DFT results

Sc3RuZn2 in Cmmm
functional: r2SCAN
L* (CIELAB colour): 76
a*: -2
b*: 2
C* value in CIELAB color space: 2

Pt<sub>3</sub>ZrSc<sub>2</sub> in Cmmm
functional: r2SCAN
L* (CIELAB colour): 78
a*: -5
b*: 45
C* value in CIELAB color space: 45

AlPtNi in I4mm
functional: r2SCAN
L* (CIELAB colour): 75
a*: 1
b*: 5
C* value in CIELAB color space: 6

ZnCuSr in P-6m2
functional: r2SCAN
L* (CIELAB colour): 85
a*: -1
b*: 1
C* value in CIELAB color space: 2

Pd<sub>5</sub>RhTi<sub>2</sub> in Pbam
functional: r2SCAN
L* (CIELAB colour): 85
a*: 0.00
b*: 3
C* value in CIELAB color space: 4

Ir<sub>5</sub>Ru<sub>4</sub>Ni in P4/mmm
functional: r2SCAN
L* (CIELAB colour): 89
a*: 0.00
b*: 0.00
C* value in CIELAB color space: 0.00

Ni<sub>2</sub>MgP<sub>2</sub> in I4/mmm
functional: r2SCAN
L* (CIELAB colour): 69
a*: 1
b*: -3
C* value in CIELAB color space: 4

BiIn<sub>2</sub>Mg<sub>4</sub> in I-42d
functional: r2SCAN
L* (CIELAB colour): 89
a*: 2
b*: 0.00
C* value in CIELAB color space: 2

Ni2NbGa in P63/mmc
functional: r2SCAN
L* (CIELAB colour): 81
a*: -1
b*: 3
C* value in CIELAB color space: 4

SrLaAuIn in F-43m
functional: r2SCAN
L* (CIELAB colour): 84
a*: -8
b*: 11
C* value in CIELAB color space: 14

Sc3AgZn8 in P3m1
functional: r2SCAN
L* (CIELAB colour): 80
a*: 4
b*: 5
C* value in CIELAB color space: 6

Co<sub>5</sub>Mg<sub>2</sub>SiB<sub>2</sub> in P4/mbm
functional: r2SCAN
L* (CIELAB colour): 75
a*: 0.00
b*: 5
C* value in CIELAB color space: 5